DFT results

ZrAuSn2 (P4/mmm) | PBEsol | calculated band-gap energy 0.00 eV
SrHg3Ga (I4mm, #107), in the unit cell of SrZn3Ga | PBEsol | lowest zone-center optical phonon frequency (negative if imaginary) 25.02 cm⁻¹
Ba3SiS4O (R3m, #160) | DD-r2SCANH | calculated band-gap energy 4.78 eV
Au3Zn (P63/mmc, #194) | PBEsol | bulk modulus 160 GPa
CaSb2HfO6 (R3, #146) | r²SCAN (remark: doubtful) | lowest zone-center optical phonon frequency (negative if imaginary) 26.62 cm⁻¹ | average ε∞ 3.773 | mean long-wavelength refractive index 1.942 | double refraction (ne − no) -0.078
Al4CO4 (Cmc21) | r²SCAN | lowest zone-center optical phonon frequency (negative if imaginary) 158.5 cm⁻¹ | average ε∞ 3.143 | mean long-wavelength refractive index 1.773; vs observed: Al4CO4 (orthorhombic): refractive index = 2.01 (at 589 nm, greatest principal value)
LuCu2O4 (I41/a, #88) | HSE06 | calculated band-gap energy 0.00 eV
LaSc5O9 (Cm, #8), -0.8% axial strain in the [010] direction | r²SCAN | lowest zone-center optical phonon frequency (negative if imaginary) 97.90 cm⁻¹ | average ε∞ 4.621 | mean long-wavelength refractive index 2.150
CuCo2Ni2 (C2/m, #12) | HSEsol (remark: doubtful: the cell isn't fully relaxed) | density of states within about 0.4 eV of the Fermi energy 0.538 states/eV per atom | spin polarization around the Fermi energy -62.39 % | largest local magnetic moment (spin contribution) 2.101 μB
Ag2TeI6 (P-31m, #162) | r2SCAN+rVV10 | calculated lowest direct bandgap 1.255 eV
NbNi2 (P6/mmm) | BEEF-vdW | formation energy per atom -0.15 eV atom⁻¹
RbFeO6Cl (P312, #149) | PBE0 | largest local magnetic moment (spin contribution) 1.823 μB
MgZn4S4Se (R3m, #160) | r2SCAN+D3(BJ) | CBM effective mass 0.20 m_e
CuAl4InO8 (R3m), on the lattice of CuAl4GaO8 | SevenNet-0 (machine-learned potential) | lowest zone-center optical phonon frequency (negative if imaginary) 91.24 cm⁻¹
Pd2In2Sn (P-3m1, #164) | GAM | atomic volume 21.8 Å³/atom
tellurium(IV) oxide (Fdd2, #43), ε_biax = +3% in the (001) plane | PBEsol | E(ε) − E(0) 9.141 meV per atom | average of the two in-plane principal stresses (tension taken as positive) 3.046 GPa
SrZrRhAl (F-43m, #216) | PBEsol (remark: without LO-TO splitting) | maximum zone-center phonon frequency (no LO-TO splitting) 260 cm⁻¹
Zn3Al2O6 (R3m) | PET-OMat-S (machine-learned potential) | lowest zone-center optical phonon frequency (negative if imaginary) 60.26 cm⁻¹ | isotropic average of the lattice thermal conductivity tensor at 300 K 11.04 W m⁻¹ K⁻¹ | in-plane (⊥ c) lattice thermal conductivity at 300 K 12.32 W m⁻¹ K⁻¹ | κL along the c axis at 300 K 8.470 W m⁻¹ K⁻¹ | mean phonon thermal conductivity κph at 300 K, excluding phonon-isotope scattering 11.46 W m⁻¹ K⁻¹
MgAg2SiSe4 (I-4, #82) | r²SCAN | D_calc 4.824 g/cm³ | average nearest-neighbour interatomic distance 2.417 Å | lattice parameter a 5.991 Å | c 11.20 Å | d_avg (Se site to first-shell neighbours) 2.287 Å
AgIn2Sb (Cm, #8) | optB88-vdW | density of states within about 0.2 eV of the Fermi energy 0.443 states/eV per atom
wurtzite ZnO (P63mc), -0.5% uniaxial strain along [1-100] | r2SCAN+D3(BJ) | calculated band-gap energy 1.24 eV; vs observed: unstrained ZnO (adamantine, P63mc): band gap = 3.3 eV (300 K)
SrCa2LaNi (P4/mmm) | PET-OMat-S (machine-learned potential) | c44 15.89 GPa | Poisson's ratio from the Hill-averaged bulk and shear moduli 0.263 | isotropic aggregate VP 3.595 km/s | transverse wave speed cT in a polycrystalline solid 2.039 km/s | elastic Debye temperature θD 203.9 K
ZnPb5Se6 (C2/m, #12), in the unit cell of CdPb5Se6 | HSE06 | calculated lowest direct bandgap 1.387 eV
BeZnGe2P2As2 (P1) | r²SCAN (remark: doubtful) | CBM effective mass 0.39 m_e